compound; symmetry; system; theory; remark; result
Mo (molybdenum); Im-3m, #229; ordered alloy with Rh on 1 of 16 Mo sites, Mo15Rh (Pm-3m), neutral cell, [100] uniaxial tension with lateral and shear stresses relaxed; r²SCAN; -; "deformation energy ΔE at 1% strain in tension 1.7 meV/atom; deformation energy ΔE at 2.5% strain in tension 10.3 meV/atom; deformation energy ΔE at 5% strain in tension 39.0 meV/atom; deformation energy ΔE at 7.5% strain in tension 81.7 meV/atom; deformation energy ΔE at 10% strain in tension 133.8 meV/atom; deformation energy ΔE at 11.2% strain in tension 162.0 meV/atom"
2H-WSe2 (P63/mmc) with a substitutional Br_Se density of 3.2×10²⁰ cm⁻³ (1% of the Se sublattice); -; layered bulk, neutral dopants in a periodic supercell, undoped r2SCAN+rVV10 lattice parameters, without SOC; LAK on r²SCAN+rVV10 geometries; the same calculation in HSE06 missed its lab check; "conductivity effective mass along c (pristine host, rigid-band model, same electron density) 0.508 m₀; optical effective mass normal to c of the undoped host at the same electron density in the rigid-band approximation 0.561 m₀"
MgF2(110) facet; -; reaction Mg* + 2 F* + 2 H2O(g) → Mg vacancy + Mg(OH)2(g) + 2 HF(g) at a top Mg atom (originally bonded to 5 F), 1.58 nm^2 surface supercell; ωB97M-V//r²SCAN+rVV10; r2SCAN+rVV10 missed its lab check on which materials etch; net reaction energy per atom removed 7.27 eV
shorted metal-ferroelectric-metal structure of Pca2_1 Hf0.5Zr0.5O2(001) with V(111) as top and bottom electrodes; -; single-domain cation-ordered film of 8 cation layers, sharp interfaces, bcc V electrodes strained to the film lattice, P relative to cubic fluorite; spin-polarized r²SCAN+rVV10 on geometries relaxed without spin; "the same calculation in r2SCAN+rVV10 missed its lab check; an electrode reconstructed; includes any change in the interface's bonding"; change in the interfacial barrier E_C − E_F on ferroelectric switching (P away from minus toward the electrode) -0.23 eV
clean (110)-oriented In0.5Ga0.5As surface; -; Cl atom (bonded to Ga of the surface) of reacted SiH2Cl2 (split into ClH2Si (on As) and Cl (on Ga)), surface coverage 0.69 nm⁻²; r²SCAN+rVV10; "the alloy is an ordered stand-in; other products may be lower"; "bond length between adsorbate Cl and surface Ga 2.20 angstrom; height above the topmost non-hydrogen atom of the adsorbate-free surface 1.4 angstrom"
bare NiAl(110); -; ordered monolayer of the carboxylic acid C13H10O2 (R-COOH → RCOO* + ½ H2, R = biphenyl-4-yl), 4.33 molecules per nm², 2 per cell; optB88-vdW on rev-vdW-DF2 geometries; not checked against measurements; energy of reaction per attached molecule starting from the unfunctionalised substrate and the gas (negative if downhill) -2.63 eV
hydroxylated (101) surface of α-cristobalite SiO2, 4.9 OH nm⁻², all single silanols; -; "reaction O-WCl4* + BH3 → O-WHCl3* + BH2Cl (ligand swap with a co-reactant; following O-H* + WCl5 → O-WCl4* + HCl; the grafted W is bonded to one O and one OH of the surface), periodic surface cell, 1.63 nm²"; r²SCAN+rVV10; -; "zero-point energy correction to the activation energy from the adsorbed state -0.08 eV; zero-point vibrational contribution to the energy of the activated complex, relative to the separated reactants 0.04 eV; zero-point correction to E_ads before reaction 0.12 eV; ZPE correction to the reaction energy, separated reactants → separated products 0.00 eV"
BN (boron nitride); F-43m, #216; defect pair of substitutional Be on the B site and the H interstitial, charge 0, atom: N with 3 B at 1.53 to 1.54 Å and 1 Be at 1.56 Å, 1.6 Å from the defect; PBEsol ΔSCF on r²SCAN geometries; such values missed their lab check; N 1s core-level binding energy shift from the defect-free crystal -0.70 eV
monoclinic HfO2; P21/c; Al on Hf's site next to Al on Hf's site, net spin 2 μB at charge +2 and 1 μB at charge +1; HSE; "the same atoms are lower as another defect; such energies were too low in their lab check"; E_em for electron capture at q = +2 (vertical, if radiative) 3.89 eV
Cu (copper); Fm-3m, #225; cleavage through a sheet of Al on Cu sites in the (111) plane, Al coverage 6.03 atoms nm⁻² or 1 per 3 primitive 1×1 cells, no net cell charge, cleavage through a 2.06 Å interlayer gap; PBEsol on rescaled r²SCAN geometries; not checked against measurements; "change in the work of rigid separation from the pure host value, per aluminum atom -0.25 eV; ideal cleavage strength (rigid separation, estimated at the opening where the r2SCAN stress peaks) 22.2 GPa; peak traction change Δσ_max/σ_max,0 relative to the pure crystal (estimated at the r²SCAN peak opening) -6.4 %"
gas-phase dissociative ionization e⁻ + Hf(SiH3)(NMe2)3 → Hf(SiH3)(NMe2)2⁺ + NMe2 + 2 e⁻; -; -; B2GP-PLYP-D3(BJ)//ωB97X-D3(BJ); not checked against measurements; thermodynamic energy threshold E_thr at 0 K 10.13 eV
product adduct in the gas-phase ligand-exchange reaction of WH2(O)F2 with BH3 to give WH3(O)F and BH2F; -; multiplicity: singlet; ωB97X-D3(BJ) (ωB97X-V for some structures); -; entropy relative to the separated reactants at 298 K and 1 bar -150.1 J/(mol K)
Ti2CN; I4_1/amd, #141; Pt interstitial, alloy with ordered site occupancies; PBEsol on r²SCAN geometries; "not checked against measurements; it pushes an atom of N off its site"; Pt defect formation energy (reference: elemental bulk Pt) 9.22 eV
4H-SiC; P63mc; B on Si's site next to Mg on Si's site, 4H polytype, charge +1, spin 1, on the quasi-cubic site of Si and the quasi-cubic site of Si, about C1 symmetry, nucleus: B with 4 C at 1.62 to 1.82 Å, part of the defect, 3.62 Å from the atom with the most spin; r²SCAN on HSE06 geometries; in a test radical the isotropic part was over 25% off the all-electron value; "isotropic ¹¹B hyperfine coupling constant -0.63 MHz; dipolar hyperfine coupling T of ¹¹B (A∥ = a_iso + 2T) 0.10 MHz"
W2N (fcc metal with ordered N in half of its octahedral holes)(001) / hcp Ru(0001) junction; -; stack given from the bottom upwards, 5:15 matched surface cells, coherency strain up to 1.8%, azimuthal misorientation 4° between successive crystals' close-packed rows; GGA-PBEsol; "the same calculation in r2SCAN missed its lab check; an idealized interface"; adhesion work W_a of Ru on underlying W2N 4.29 J m⁻²
a-InGaZnO4 (low density, 5.24 g/cc); -; "O atom (of a hydroxyl; neighbours In at 2.17 Å (which has 6 O), In at 2.17 Å (6 O); H at 0.973 Å; 0.97 Å from the defect) at interstitial H (charge +1; as a hydroxyl; nearest metals In at 2.4 Å, In at 2.6 Å, Ga at 2.9 Å, Ga at 3.0 Å and Zn at 3.2 Å)"; LAK with a full core hole on r²SCAN geometries; "such values missed their lab check; a learned potential made the glass"; "chemical shift of the O K absorption edge onset vs. the same atom with the defect absent 2.01 eV; O K-edge XANES centroid shift (same atom, with defect minus without) 0.57 eV"